Computed values

yttrium ruthenium rhodium boride YRu2RhB2 in Cmmm, (110) slab by r2SCAN meta-GGA -> surface energy 2.32 J/m^2
hafnium ditelluride in Fd-3m, (100) slab by r2SCAN meta-GGA (remark: on (100), nearest to Hf and Te) -> r2SCAN dissociative adsorption energy of CH4 (adjacent fragments) 1.17 eV
Mo4O11 in Pmc21 by r²SCAN+U -> formation enthalpy -1.93 eV atom⁻¹ [experimental value: Mo4O11 (phase not stated): formation enthalpy = -2809.3 kJ/mol (298 K)]
Ti3GaC2 MAX phase by r2SCAN meta-GGA -> density 5.26 g/cm^3, atomization energy per atom 6.28 eV atom⁻¹, Fermi-level density of states 0.28 per eV per atom